Calculated properties

compound	system	method	remark	log10(equilibrium coverage) of the molecularly adsorbed species at 250 °C, as a fraction of sites and with reactions neglected
SiOCH model surface of methylated a-SiO2 (2.8 Si-CH3/nm², 1.4 OH/nm²)	bis(cyclopentadienyl)dihydridomolybdenum adsorbed, at a gas pressure of 10 Pa, in a 1.45 nm² simulation cell	transition-state theory on HSE06-D3(BJ)//r2SCAN+rVV10	not checked against measurements; one patch of a glass that a learned potential made; the slab may have a lower form	-4.4